First-principles data

Compound, Symmetry, Theory, Result
WMn2Ga, Fm-3m, OFR2, total magnetic moment per atom 0.24 μB/atom
Al3MgSr, No. 119, DFT-PBEsol, "near-Fermi-level density of states (DOS, window half-width ≈ 0.2 eV) 0.270 states/eV per atom; Voigt–Reuss–Hill shear modulus 38.72 GPa; Hill-averaged Young's modulus 92.68 GPa; C11 85.62 GPa; C12 34.10 GPa; C13 26.67 GPa"